Calculated properties

Ag4In2SbAsSe8 (Cm) was studied in DFT (PBEsol) (remark: doubtful), where its directionally averaged hole effective mass (harmonic mean) equals 0.691 m_e.

Within r2SCAN meta-GGA, CsRb₂Na₁₅As₆ (P31m, no. 157) (remark: doubtful: the gap is so narrow that the bands may be inverted) is found to have a directionally averaged hole effective mass (harmonic mean) of 0.876 m_e.

Within DFT (PBEsol), caesium hexachlorotantalate (C2/m, no. 12) (remark: doubtful) is found to have a directionally averaged hole effective mass (harmonic mean) of 3.835 m_e.

Ge₂Bi₂Se₅ (P-3m1, no. 164) was studied in rev-vdW-DF2, where its directionally averaged hole effective mass (harmonic mean) equals 0.149 m_e.